According to DFT (r2SCAN), monoclinic Mn2RuBr7 (#12) has a volume of 29 Å³ per atom.

At the DFT (r2SCAN) level, rhombohedral MgZrO3 (#148) shows a volume of 12 Å³ per atom.

At the DFT (r2SCAN) level, orthorhombic CeMg8Ni (#71) shows a volume of 23 Å³ per atom.

At the hybrid DFT (HSE06) level, BaPbZrO4 (Cm) shows a volume of 16 Å³ per atom.